r²SCAN+D4 predicts that NbS3-HP in P21/m has a barrier height for layer gliding of 2.84 meV/Å² and an energy barrier for interlayer sliding at the more resistant gap if two exist of 2.84 meV/Å².